Simulation summary

Formula	Space group	Case	Theory	Result
In3 Ti1	I4/mmm, tetragonal	-	LDA	DOS near E<sub>F</sub> (about ±0.2 eV) 0.489 states/eV per atom; mean magnitude of the group velocity on the Fermi surface 4.487 10⁵ m/s; Voigt–Reuss–Hill shear modulus 49.94 GPa; modulus of elasticity (Hill average) 126.8 GPa; second-order elastic constant C<sub>11</sub> 147.5 GPa; second-order elastic constant C<sub>12</sub> 85.08 GPa
CoAg5	P4/mmm	-	r²SCAN	DOS near E<sub>F</sub> (about ±0.2 eV) 0.395 states/eV per atom; near-E<sub>F</sub> spin polarization -31.61 %; max. atomic spin moment m<sub>s</sub> 2.114 μ_B
B1 C1 Ti1	P6<sub>3</sub>/mmc, hexagonal	using the ScBC cell parameters	LDA	DOS near E<sub>F</sub> (about ±0.2 eV) 0.556 states/eV per atom
Pt1 Rh5	P-62m, hexagonal	-	v2-sregTM	DOS near E<sub>F</sub> (about ±0.2 eV) 1.841 states/eV per atom
TaNbMoP3	Cm	-	GGA-PBEsol	DOS near E<sub>F</sub> (about ±0.2 eV) 0.379 states/eV per atom; Voigt–Reuss–Hill shear modulus 134.0 GPa; modulus of elasticity (Hill average) 333.0 GPa; Drude ħω_p (rms average over x, y and z) 3.631 eV; ρ × λ (directional average) 17.52 10⁻¹⁶ Ω m²; Poisson's ratio ν<sub>H</sub> in the Hill approximation 0.242
ordered GaP<sub>0.25</sub>Sb<sub>0.75</sub>	Cm, monoclinic	(001)-plane biaxial strain: -2.4%	r²SCAN	DOS near E<sub>F</sub> (about ±0.2 eV) 0.015 states/eV per atom; strain-induced change in total energy 11.59 meV atom⁻¹; mean in-plane stress (negative in compression) -3.021 GPa
Al1 Cu1 Zn1	Ama2, orthorhombic	using the AuCuAl cell parameters	r2SCAN+SOC	DOS near E<sub>F</sub> (about ±0.2 eV) 0.183 states/eV per atom
Cr5 Ti1	C2/m, monoclinic	-	LDA	DOS near E<sub>F</sub> (about ±0.2 eV) 0.679 states/eV per atom
AgAl7	Fmmm	-	LDA	DOS near E<sub>F</sub> (about ±0.2 eV) 0.349 states/eV per atom
La1 Mg1 Ni2 Sb2	P-3m1, trigonal	-	GGA-PBEsol	DOS near E<sub>F</sub> (about ±0.2 eV) 0.517 states/eV per atom; Voigt–Reuss–Hill shear modulus 44.03 GPa; modulus of elasticity (Hill average) 114.5 GPa; second-order elastic constant C<sub>11</sub> 179.7 GPa; second-order elastic constant C<sub>12</sub> 73.63 GPa; second-order elastic constant C<sub>13</sub> 60.47 GPa
In1 Pd3 Sr2	R-3m, rhombohedral	-	r²SCAN	DOS near E<sub>F</sub> (about ±0.2 eV) 0.413 states/eV per atom
As2 Cd1 In1	P2/m, monoclinic	-	HSE03	DOS near E<sub>F</sub> (about ±0.2 eV) 0.351 states/eV per atom; mean magnitude of the group velocity on the Fermi surface 7.513 10⁵ m/s
Al4 Ca1 Ni2 Sc1	Amm2, orthorhombic	-	HSE06	DOS near E<sub>F</sub> (about ±0.2 eV) 0.393 states/eV per atom
Ba1 La1	Cmmm, orthorhombic	-	LDA	DOS near E<sub>F</sub> (about ±0.2 eV) 2.210 states/eV per atom; mean magnitude of the group velocity on the Fermi surface 2.027 10⁵ m/s
Bi3 Ga4 In1 P2	R3m, rhombohedral	-	TASK	DOS near E<sub>F</sub> (about ±0.2 eV) 0.041 states/eV per atom
FeB-type manganese monoboride	Pnma, orthorhombic	-	HSE06	DOS near E<sub>F</sub> (about ±0.2 eV) 0.264 states/eV per atom; near-E<sub>F</sub> spin polarization -22.82 %; max. atomic spin moment m<sub>s</sub> 3.341 μ_B
ordered PbGe<sub>0.5</sub>Sn<sub>0.5</sub>	P3m1, trigonal	-	r²SCAN	DOS near E<sub>F</sub> (about ±0.2 eV) 0.171 states/eV per atom
Cu2Te2S	C2/m	+1.5% biaxial strain in the (001) plane	GGA-PBEsol	DOS near E<sub>F</sub> (about ±0.2 eV) 0.445 states/eV per atom; strain-induced change in total energy 1.378 meV atom⁻¹; mean in-plane stress (negative in compression) 0.677 GPa
Ag3 Ni5	Cmmm, orthorhombic	-	WC	DOS near E<sub>F</sub> (about ±0.2 eV) 1.338 states/eV per atom; near-E<sub>F</sub> spin polarization -68.43 %; max. atomic spin moment m<sub>s</sub> 0.533 μ_B
Hf1 N1 Ta1	P3m1, trigonal	-	MS2	DOS near E<sub>F</sub> (about ±0.2 eV) 0.220 states/eV per atom; mean magnitude of the group velocity on the Fermi surface 4.837 10⁵ m/s
Ni3 Ti4	P6/mmm, hexagonal	-	BLYP	DOS near E<sub>F</sub> (about ±0.2 eV) 0.998 states/eV per atom
YGe3	Cmcm	+2.4% biaxial strain in the (010) plane, other dimensions held	r²SCAN	DOS near E<sub>F</sub> (about ±0.2 eV) 0.317 states/eV per atom; strain-induced change in total energy 13.69 meV atom⁻¹; mean in-plane stress (negative in compression) 4.174 GPa
Sb1 Zr3	Pmmn, orthorhombic	-	GGA-PBEsol	DOS near E<sub>F</sub> (about ±0.2 eV) 0.956 states/eV per atom
CaCd2PdPt	Cmcm	on the lattice of CaMg2PdPt	GGA-PBEsol	DOS near E<sub>F</sub> (about ±0.2 eV) 0.358 states/eV per atom